Computed values

Within HSE06, Gd on Mg's site in MgZn3Se4 in P-43m (an ordered alloy) is found to have a d_min(Gd–Se), q = +1 of 2.72 Å and an off-center distance of the Gd dopant, charge state +1 of 0.01 Å.